{"formula": "Pb8Te7Se", "sg": "Fmm2", "xc": "GGA-PBEsol", "mean distance from Se to its 6 nearest neighbours [Å]": 3.121}
{"formula": "PbSn5Se2S4", "sg": "C2", "xc": "GGA-PBEsol", "mean distance from Se to its 6 nearest neighbours [Å]": 2.959, "mean distance from S to its 6 nearest neighbours [Å]": 2.900}
{"formula": "Sn5CdTeSe5", "sg": "Cm", "xc": "r2SCAN meta-GGA", "mean distance from Se to its 6 nearest neighbours [Å]": 3.040, "mean distance from Te to its 6 nearest neighbours [Å]": 3.127}
{"formula": "ordered In2Se0.25S0.75", "sg": "Cm", "xc": "GGA-PBEsol", "mean distance from Se to its 6 nearest neighbours [Å]": 2.885, "mean distance from S to its 6 nearest neighbours [Å]": 2.821}